{"formula": "bare TiN (100) substrate", "case": "surface N atom (bonded to 5 Ti, and to C of the adsorbate; 0.3 Å above the adsorbate-free surface's top heavy atom) beside intact adsorbed CF3COOH, surface concentration Γ = 0.86 nm⁻²", "xc": "r²SCAN+rVV10", "remark": "at best metastable, as a reacted form is lower", "minimum bond distance r_min(N–Ti) [Å]": 2.21, "maximum bond distance r_max(N–Ti) [Å]": 2.49, "r(N_surf–C_ads) [Å]": 1.46}